Simulation summary

[B3LYP-D4/C-PCM with 12 explicit outer waters] [Pb(C2H2N3)(H2O)4]⁺ in aqueous solution, square pyramidal, singlet, ligand bound by 1 ring N; ligand, in any protonation state: 1,2,4-triazole: average distance from lead to the nitrogen donor in the ligand's ring = 2.438 angstrom, average Pb–O distance to the coordinated water molecules = 2.615 angstrom, H-bond count with outer waters (solute as donor) = 5, number of hydrogen bonds accepted from outer-sphere water molecules = 3